First-principles data

cubic perovskite TaKO3 was studied in GGA-PBEsol, where its bulk modulus B_0 equals 204 GPa. In experiments on it, the bulk modulus is 230 GPa.